Computed values

We ran r²SCAN on r²SCAN+rVV10 geometries on a C atom (in C13H17HfO4; bonded to H, 2 C and Hf; C-C 1.41 to 1.42 Å, C-Hf 2.53 Å; one of 4 alike) of the adsorbed product of the step O-Hf(MeCp)2(OMe)* + O3 → O-Hf(MeCp)(OMe)(MeCpO3)* (earlier: Hf(MeCp)2Me(OMe) binds at O-H and loses Me as CH4) on α-cristobalite SiO2(101) surface with 4.9 single silanol groups per nm² (0.61 nm⁻² coverage) (remark: the product may have lower forms) and found that its ground-state Bader charge of C is -0.26 e, its Bader charge of C with the core hole (hole charge included) is -1.29 e, its core-hole-induced increase in the adsorbate's Bader electron count (overestimates CT) is 0.11 and its spread of initial-state C 1s binding-energy shifts over like sites (maximum minus minimum) is 0.23 eV.